Calculated properties

B3LYP-D4/C-PCM with no outer waters run on [Ge(C6H5O3)(OH)3(H2O)]⁰(aq), distorted octahedral, singlet, ligand bound by 1 carbonyl O and 1 phenolic O; ligand, in any protonation state: maltolate finished: Ge–O bond length to the phenolic donor = 1.906 angstrom, bond length between germanium and the ligand's carbonyl O = 2.013 angstrom, smallest Ge–O bond length to a hydroxido ligand = 1.821 angstrom, longest Ge–OH bond length = 1.826 angstrom, Ge–O(water) bond distance = 2.443 angstrom